First-principles data

According to r2SCAN+rVV10, the band of the Si-O stretch of O bonded to Hf and Si (mixed with the Hf-O stretch of O bonded to Hf and Si; one mode per cell) at the reacting site before the step O-HfCl3* + HCOOH → O-HfCl2(O2CH)* + HCl (earlier: HfCl4 binds at O-H and loses Cl as HCl) on (101) surface of α-cristobalite SiO$_{2}$ with 4.9 Q³ silanols/nm² (in-plane cell area of 1.6 nm²) (remark: not checked against measurements) has an infrared intensity (per cell, field normal to the surface) of 380 km/mol.